At the r²SCAN+rVV10 shifted to the HSE06 gap level, Rb5AgO2S [P4/mmm] shows a real part of the refractive index at 589 nm with the electric field perpendicular to c of 1.81 and a RI at 589 nm (along c) of 1.89.
According to r²SCAN, Au4Ag2Cu3 [C2/m, #12] has a bare intraband plasma frequency ħω_p of 7.92 eV, a minimum unscreened plasma energy over polarizations of 7.69 eV, a localized surface plasmon resonance quality factor −ε1/ε2 at 633 nm of 2.0, a total solar absorptance of an opaque surface of 20 %, a luminous transmittance of a 10 nm thick film of 47 % and an energy width ΔE of the hyperbolic window of 0.00 eV.
According to r²SCAN, Mg4TaRh5 [P4/mmm] has an electronic density of states at the Fermi level N(EF) of 0.38 per eV per atom.
At the r²SCAN level, In2TiHf5 [I4/mmm, #139] shows an imaginary part of the dielectric constant due to interband transitions at 3 eV of 16 and an imaginary part of the dielectric constant due to interband transitions at 5 eV of 11.
At the r²SCAN level, NbCo4Ag [F-43m] shows an unscreened plasma frequency of 3.35 eV, a root mean square (RMS) electron velocity on the Fermi surface of 2.37 ×10⁵ m/s, a figure of merit ρ0λ of 11.3 ×10⁻¹⁶ Ω m² and a degree of spin polarization of the current of -8 %.
At the r²SCAN level, In4Ag2Y3 [C2/m, #12] (remark: metallic, and in good metals electrons carry most of the heat) shows a bulk-to-shear modulus ratio of 1.79, a longitudinal wave speed cL of 4.11 km s⁻¹, a S-wave velocity VS of 2.32 km s⁻¹, an average sound velocity of 2.58 km s⁻¹, a Debye temperature of 266 K and an amorphous limit of the lattice thermal conductivity of 0.58 W/m-K.
According to r²SCAN + SOC, MnMg6CaO8 [P4/mmm, #123] has a MAE density of 0.044 MJ/m³ and a magnetocrystalline anisotropy energy of 0.045 meV per magnetic atom.
At the r²SCAN level, ZnAg3Y [P2_1/m, #11] shows a formation enthalpy of -0.23 eV atom⁻¹.